| compound | method | calculated bandgap energy [eV] | experimental value |
|---|---|---|---|
| B1 lithium chloride | r2SCAN meta-GGA | 7.3 | band gap = 9.5 eV (approximate, exciton absorption not clearly separated, optical absorption) |